Calculated properties

Formula & Case & Method & Remark & Log10 of the net rate per site in s⁻¹, ignoring competing reactions (150 °C) & Log10 of the net rate per site in s⁻¹, ignoring competing reactions (250 °C) & Log10 of the net rate per site in s⁻¹, ignoring competing reactions (350 °C) & Log10 of the net rate per site in s⁻¹, ignoring competing reactions (450 °C) \\
\hline
methylated a-SiO$_{2}$ representing SiOCH, with surface densities of 2.8 nm⁻² for Si-CH$_{3}$ and 1.4 nm⁻² for OH & reaction C8H18O3P* + H2 → OctPO3H2 + H* at a full inhibitor layer of octylphosphonic acid (bound by OctPO3H2 + OH* → PC8H18O3* + H2O; 0.7 per nm²), A = 1.45 nm², P = 10 Pa & transition-state theory on ωB97M-V//r2SCAN+rVV10 & r2SCAN+rVV10 missed its lab check on layers' densities and losses; crowded by its periodic images; one patch of a glass that a learned potential made; the slab may have a lower form & -16.4 & -12.8 & -10.3 & -8.4 \\